Computed values

Compound; Case; Functional; Remark; Result
β-Si3N4(0001) with NH2 at 6.0 × 10¹⁴ cm⁻² and NH at 6.0 × 10¹⁴ cm⁻²; reaction N-H* + SiH2Cl2 → N-SiHCl2* + H2 (first ligand exchange), simulation cell of area 1.50 nm²; transition-state theory on HSE06-D3(BJ)//r²SCAN+rVV10 with a ωB97M-V cluster correction; "r2SCAN+rVV10 missed its lab check on barriers; other bonds change too"; "log10(k/s⁻¹) from the adsorbed state at 300 °C 0.5; log10(k/s⁻¹) from the adsorbed state at 400 °C 2.1"
NH2/H-terminated Si(100)-(2×1) (one of each per dimer, all NH2 on the same side of the dimer row); reaction N-H* + AlMe2(OiPr) → N-AlMe(OiPr)* + CH4 (first ligand exchange), simulation cell of area 1.18 nm²; transition-state theory on HSE06-D3(BJ)//r²SCAN+rVV10 with a CCSD(T) cluster correction; r2SCAN+rVV10 missed its lab check on barriers; "log10(k/s⁻¹) from the adsorbed state at 100 °C -3.8; log10(k/s⁻¹) from the adsorbed state at 200 °C -0.3; log10(k/s⁻¹) from the adsorbed state at 300 °C 2.0; log10(k/s⁻¹) from the adsorbed state at 400 °C 3.7"
hydroxylated α-cristobalite SiO2(101) with 4.9 single silanols per nm²; "reaction Mg-O-H* + HfCl4 → Mg-O-HfCl3* + HCl (next cycle's ligand exchange; following O-H* + MgCp2 → O-Mg(C5H5)* + CpH and then O-Mg(C5H5)* + H2O → O-Mg(OH)* + CpH; the grafted Mg is bonded to two O and one OH of the surface), surface supercell of 1.63 nm²"; transition-state theory on rev-vdW-DF2//r²SCAN+rVV10; "r2SCAN+rVV10 missed its lab check on barriers; other bonds change too; the products lie above the transition state; the reference surface relaxed to a lower form"; "log10(k/s⁻¹) from the adsorbed state at 100 °C -7.0; log10(k/s⁻¹) from the adsorbed state at 200 °C -2.6; log10(k/s⁻¹) from the adsorbed state at 300 °C 0.2; log10(k/s⁻¹) from the adsorbed state at 400 °C 2.2"
clean (001) surface of silicon with 2×1 periodicity; "reaction SiH2Cl2(g) → SiHCl2* + H* (dissociative adsorption; SiHCl2 goes to the Ge atom and H to the Si atom) at the two atoms of one dimer (bare Si and bare Ge), surface supercell of 2.36 nm²"; transition-state theory on HSE06-D3(BJ)//r²SCAN+rVV10; r2SCAN+rVV10 missed its lab check on barriers; "log10(k/s⁻¹) from the adsorbed state at 800 °C 10.0; log10(k/s⁻¹) from the adsorbed state at 1000 °C 10.2"
otherwise clean pseudomorphic Si0.75Ge0.25(001)-2×1 on Si (−1.0% in-plane strain); reaction H* + H* → H2(g) (recombinative desorption) at neighbouring atoms of two dimers in one row (Ge-H and Ge-H), surface supercell of 2.36 nm²; transition-state theory on RPBE//r²SCAN+rVV10; "r2SCAN+rVV10 missed its lab check on barriers; one random arrangement of the alloy"; "log k (base 10, s⁻¹), 400 °C 4.6; log k (base 10, s⁻¹), 600 °C 6.6; log k (base 10, s⁻¹), 800 °C 7.9; log k (base 10, s⁻¹), 1000 °C 8.7"
otherwise clean GaN(10-10); reaction C2H5* + H* → C2H6(g) (recombinative desorption) at two bonded surface atoms (Ga-C2H5 and N-H), 1.32 nm² cell; transition-state theory on HSE06-D3(BJ)//r²SCAN+rVV10; r2SCAN+rVV10 missed its lab check on barriers; "log k (base 10, s⁻¹), 700 °C 1.3; log k (base 10, s⁻¹), 900 °C 3.4; log k (base 10, s⁻¹), 1100 °C 4.9"
bare α-Al2O3(0001); reaction NH3 → NH2* + H* (dissociative adsorption), 1.37 nm² cell; transition-state theory on RPBE//r²SCAN+rVV10; r2SCAN+rVV10 missed its lab check on barriers; "log10(k/s⁻¹) from the adsorbed state at 100 °C 0.0; log10(k/s⁻¹) from the adsorbed state at 200 °C 2.3; log10(k/s⁻¹) from the adsorbed state at 300 °C 3.9; log10(k/s⁻¹) from the adsorbed state at 400 °C 5.0"
otherwise bare GaAs(110); reaction CH3* + H* → CH4(g) (recombinative desorption) at two bonded surface atoms (Ga-CH3 and As-H), surface supercell of 1.35 nm²; transition-state theory on r²SCAN+rVV10; "this method missed its lab check on barriers; a higher saddle may lie on the way"; "log k (base 10, s⁻¹), 400 °C 1.9; log k (base 10, s⁻¹), 550 °C 4.0; log k (base 10, s⁻¹), 700 °C 5.4"